BaSr2Sb2 (P-3m1) by PBEsol+D3 => V/N 38.2 Å3/atom
Ra2SeF2 (I4/mmm) by r2SCAN => V/N 26.6 Å3/atom
Mg5CdPt4Au2 (I4/mmm) by OFR2 => V/N 16.1 Å3/atom
tetragonal BaAgSeF (P4/nmm), +3% [100] uniaxial strain by PBEsol => V/N 21.7 Å3/atom
tetragonal Al4SnSiSe2 (I-4) by r2SCAN => V/N 25.1 Å3/atom
tetragonal ordered Cd0.5Zn0.5S (P-4m2), -0.8% [001] uniaxial strain by PBEsol => V/N 21.8 Å3/atom
monoclinic Hf2MoC3 (C2/m) by r2SCAN => V/N 11.7 Å3/atom
BeZn3S4 (P-4m2) by r2SCAN => V/N 18.2 Å3/atom